First-principles data

compound & symmetry & case & method & remark & result \\
\hline
anatase TiO2 with 4 V for Ti and 1 Ti vacancy in 12 formula units & - & lowest arrangement found, stress-free & HSE06 on r²SCAN+rVV10 geometries & the same calculation in r2SCAN+rVV10 missed its lab check; these methods wrongly put other TiO2 phases below rutile & energy relative to rutile -78.9 meV per formula unit \\
hydroxylated monoclinic HfO2(001), with 7.6 bridging OH per nm², then modified (OH replaced by Br: 3.8 per nm²) & - & recoil ejection of Br from the surface, one trajectory with 6.37 eV imparted along the outward normal to Br lying 0.87 Å below the uppermost atom and held to the surface by 2 Br-Hf bonds, 1.06 nm² surface cell at 0 K & r²SCAN molecular dynamics & the fragment may still share charge with the slab where its flight was stopped & atomic-sphere magnetic moment of the Br at t = 13.3 fs 0.00 Bohr magnetons; atomic-sphere magnetic moment of the Br at t = 28.3 fs 0.00 Bohr magnetons; atomic-sphere magnetic moment of the Br at t = 43.3 fs 0.00 Bohr magnetons; atomic-sphere magnetic moment of the Br at t = 61.3 fs 0.00 Bohr magnetons; atomic-sphere magnetic moment of the Br at t = 82.3 fs 0.00 Bohr magnetons; atomic-sphere magnetic moment of the Br at t = 106.3 fs 0.00 Bohr magnetons \\
amorphous indium zinc oxide with an atomic In:Zn ratio of 2:1 & - & O atom (bonded to 3 In; 3.92 Å from the defect) at interstitial H (charge +1; as a hydroxyl; nearest metals In at 2.6 Å, In at 2.6 Å, In at 2.9 Å, In at 3.4 Å and In at 3.5 Å) & HSE06 on r²SCAN geometries & such values missed their lab check; a learned potential made the glass & nuclear quadrupole coupling constant C_Q of ¹⁷O 4.49 MHz \\
substitutional Si replacing one Ti atom at a depth of 2.2 Å beneath the TiN(100) surface & - & - & RPBE on rescaled rev-vdW-DF2 geometries & the same calculation in rev-vdW-DF2 missed its lab check on pure metals; run without spin, though it may be magnetic & Si-for-Ti substitution energy vs. solid silicon and titanium 3.85 eV \\
m-zirconia & - & Zr-site Rh (RhZr), charge +2, spin 3/2, about C1 symmetry, nucleus: O with 3 Zr at 2.06 to 2.14 Å, 5.25 Å from the atom with the most spin & PBEsol on HSE06 geometries & a lower, rearranged state exists & Fermi contact hyperfine coupling a_iso of ¹⁷O -1.43 MHz; ¹⁷O anisotropic hfi parameter (A∥ − a)/2 -3.48 MHz; spin-up minus spin-down electron count in the atom's Voronoi cell 0.072 electrons \\
clean (100)-oriented MgO surface & - & N atom (bonded to 2 C and W, and to Mg of the surface; one of 2 alike) of intact adsorbed W(NtBu)2(NMe2)2, 0.57 nm⁻² coverage & PBEsol ΔSCF on r²SCAN+rVV10 geometries & not checked against measurements & N 1s chemical shift referenced to N bonded to 2 C and W in gaseous bis(tert-butylimido)bis(dimethylamido)tungsten -0.93 eV \\
reaction Al(iPr-amd)(CH3)2* → Al(iPr-amd)(CH3)* + CH3* on Al/Cu-terminated η2-CuAl(001) (axes b < c < a) & - & iPr-amd: N,N'-diisopropylacetamidinate & harmonic transition-state theory on rev-vdW-DF2 & this method missed its lab check on barriers & log₁₀ of the forward rate constant k_f (s⁻¹) at 200 °C 12.8; log₁₀ of the forward rate constant k_f (s⁻¹) at 300 °C 13.1; log₁₀ of the forward rate constant k_f (s⁻¹) at 400 °C 13.1; base-10 logarithm of the per-site reverse rate constant in s⁻¹ at 300 °C and unit coverages 3.9; log10 of the reactive sticking probability at 300 °C 0.0 \\
bilayer of GaSe-type GaInS2 (S-Ga-In-S from the bottom) on SnSe2 in AbC AccA stacking & - & bottom-up stacking notation, uppercase anions, strained into a commensurate 1×1 cell & rev-vdW-DF2 & not checked against measurements; sensitive to the choice of valence shells & interlayer separation measured between the facing planes of atoms 3.106 Å \\
amorphous gallium zinc oxide with an atomic Ga:Zn ratio of 2:1 & - & Zn atom (bonded to 4 O; 2.33 Å from the defect) at interstitial H (charge -1; as a hydroxyl; nearest metals Zn at 2.3 Å, Ga at 2.4 Å, Ga at 2.5 Å, Zn at 2.6 Å and Ga at 3.3 Å) & LAK on r²SCAN geometries & such values missed their lab check; a learned potential made the glass; it may ionize in a larger cell; metals trap two of the electrons & ⁶⁷Zn quadrupolar coupling constant C_Q 33.2 MHz \\
the transition state of the gas-phase ligand exchange NiH(tmeda)Cl + SiH4 → NiH2(tmeda) + SiH3Cl & - & singlet path; tmeda: tetramethylethylenediamine & ωB97X-D3(BJ) & - & absolute frequency of the imaginary mode 222 1/cm; length of the additional Ni-Si bond between the two reactants 2.72 Å; Mayer bond order for the additional inter-reactant Ni-Si bond 0.27; q_Hirshfeld (first reactant fragment) 0.17 e \\
a Si vacancy near the interface of HfO2/SiO2 on Si0.75Ge0.25(001) strained to Si & - & 3.1 Å into the Si0.75Ge0.25 from interface 4, the lower (001) face of Si0.75Ge0.25 against SiO2, at a site bonded to 2 Ge + 2 Si & TASK & one site in one model; one charge is only metastable; a nearby site is lower; a lower state of another sort isn't counted; not converged with the cell's size; the same calculation in HSE06 missed its lab check & (+1/0) charge transition level above the VBM of Si₀.₇₅Ge₀.₂₅ -0.24 eV \\
Mg3CdTe4 & P-43m & Sb on Te's site, an ordered alloy & G0W0 from r²SCAN + r²SCAN+rVV10 relaxation energies & spin-orbit coupling matters here, and is left out; the host's gap may be too narrow; not converged with the cell's size; not checked against measurements & (0/-) CTL above the VBM 1.25 eV \\
zircon-type ZrSiO₄ & - & H-P pair (Hᵢ–P_Si), ground-state configuration in each charge state & HSE06 hybrid DFT & not checked against measurements & formation energy change ΔE_form of the defect in charge state 0 for a -1.5% hydrostatic change in cell volume 1 meV; formation energy change ΔE_form of the defect in charge state 0 for a +1.5% hydrostatic change in cell volume -5 meV; change in defect formation energy at -2% biaxial strain in the (001) plane for charge state 0 -37 meV; change in defect formation energy at +2% biaxial strain in the (001) plane for charge state 0 0 meV; formation enthalpy change of the defect in charge state 0 with uniaxial loading along [100] to -1% strain, preferred orientation -16 meV; formation enthalpy change of the defect in charge state 0 with uniaxial loading along [100] to +1% strain, preferred orientation -4 meV \\
tantalum nitride (TaN) & P-6m2 & P trapped at a vacancy of Ta, P neighboring 2 N, incl. Ta vacancy formation, μ_P from PH₃ with H₂ as product, μ_Ta from pure Ta & r2SCAN meta-GGA & not checked against measurements & heat of solution without zero-point correction 5.36 eV; heat of solution with zero-point correction 5.16 eV \\
gaseous RhHF2 & - & name: difluorohydridorhodium & G0W0@ωB97X-D3(BJ)//ωB97X-D3(BJ) & not checked against measurements & binding energy of occupied level 13, counted from the highest, with levels of like energy grouped 16.2 eV; binding energy of occupied level 14, counted from the highest, with levels of like energy grouped 16.4 eV; binding energy of occupied level 15, counted from the highest, with levels of like energy grouped 16.9 eV; binding energy of occupied level 16, counted from the highest, with levels of like energy grouped 17.3 eV; binding energy of occupied level 17, counted from the highest, with levels of like energy grouped 35.4 eV; binding energy of occupied level 18, counted from the highest, with levels of like energy grouped 36.1 eV \\
S diffusion in the Σ9 symmetric tilt grain boundary of fcc Rh with (221) boundary plane and [1-10] tilt axis & - & - & RPBE & the same calculation in r2SCAN missed its lab check & relative energy of substitutional S, referenced to the most stable S state there 0.29 eV; relative energy of the substitutional S–vacancy pair on Rh sites, referenced to the most stable S state there 1.01 eV; relative stability of the S interstitial/interstitialcy (energy above the lowest-energy S state there) 0.00 eV \\
H on O's site in a stack of amorphous HfO₂ between TiN(001) electrodes & - & at interface 1, 1.8 Å away from the last atomic plane of the electrode, bonded to 2×Hf and 1×Ti, 8.6×10¹³ cm⁻² & LAK & one site in one model & number of electrons donated to the metal gate by the defect, Bader partitioning 0.49; QTAIM atomic charge of H -0.67 e \\
α-quartz SiO₂(0001) with 9.7 geminal silanol groups/nm², dosed with 2.8 HCl/nm² & - & one impact of a neutral 50 eV Ar atom, incident along the normal, on a line that passes 1.88 Å from Cl 2.1 Å above the top and 0.48 Å from H 0.6 Å above the top, slab at 0 K, depths below the host's highest atom, negative above it & r²SCAN molecular dynamics & one trajectory, not a mean & distance between the projectile and the closest atom at time 26.5 fs 1.57 Å; distance between the projectile and the closest atom at time 29.8 fs 1.50 Å; distance between the projectile and the closest atom at time 52.6 fs 1.81 Å; distance between the projectile and the closest atom at time 130.4 fs 2.54 Å; distance between the projectile and the closest atom at time 243.5 fs 3.10 Å; distance between the projectile and the closest atom at time 314.6 fs 3.62 Å \\
4H-silicon carbide & - & Sc-Al pair (ScSi–AlSi), 4H polytype, charge -1, spin 1/2, on the hexagonal site of Si and the quasi-cubic site of Si, about Cs symmetry, nucleus: Sc with 4 C at 2.09 to 2.17 Å, part of the defect, 2.14 Å from the atom with the most spin & HSE06 hybrid DFT & - & spin-up minus spin-down electron count in the atom's Voronoi cell 0.103 electrons; atomic s spin population ρ_s (PAW sphere) 0.007 electrons; p-projected spin magnetization within the atom's PAW sphere 0.031 electrons; d-orbital spin population in the atom's PAW sphere 0.099 electrons \\
otherwise H-covered Si(110) & - & band of the antisymmetric Ga-Cl stretch of Cl bonded to Ga (one mode per cell) at the reacting site after the step GaCl3(g) → GaCl2* + Cl* (at two bonded surface atoms (bare Si and bare Si)), 1.3 nm² cell & GGA-PBEsol & not checked against measurements; the product may have lower forms & absolute IR intensity A per cell (E-field perpendicular to the surface) 1.1 km/mol \\
amorphous indium zinc oxide with an atomic In:Zn ratio of 1:2 & - & O atom (bonded to 3 In and 1 Zn at 1.92 to 2.48 Å), quenched structure 5, no defects & LAK on r²SCAN geometries & such values missed their lab check; a learned potential made the glass & nuclear quadrupole coupling constant C_Q of ¹⁷O -1.88 MHz \\
amorphous gallium zinc oxide with an atomic Ga:Zn ratio of 1:5 & - & Zn atom (bonded to 4 O; 3.37 Å from the defect) at an O vacancy holding one H (charge -1; as H on metal; the missing O was bonded to 4 Zn; nearest metals Zn at 1.6 Å, Zn at 1.8 Å, Zn at 1.8 Å, Zn at 2.5 Å and Zn at 3.4 Å) & HSE06 on r²SCAN geometries & such values missed their lab check; a learned potential made the glass; metals trap two of the electrons, and in HSE06 such forms are almost never as stable as charge +1 & ⁶⁷Zn quadrupolar coupling constant C_Q 29.3 MHz \\
clean (10-10)-oriented AlN surface & - & surface Al atom (bonded to H and 3 N; 0.1 Å above the adsorbate-free surface's top heavy atom; one of 2 alike) beside reacted trisilylamine (split into H7NSi3 (on N) and 2 × H (on Al)), 1.08 nm⁻² coverage & PBEsol ΔSCF on r²SCAN+rVV10 geometries & its lab check passed, but had no case like this; its calibration, in a metal, may not carry over; other products may be lower & Al 2p3/2 binding energy (referenced to the vacuum level of the adsorbate-free surface, calibrated to one measured line) 77.83 eV \\
wurtzite GaN & P63mc & Sc on Ga's site next to interstitial N, charge 0, C1 but nearly Cs symmetry & HSE06 at r²SCAN's lattice & - & N–N bond length at the defect 1.332 Å \\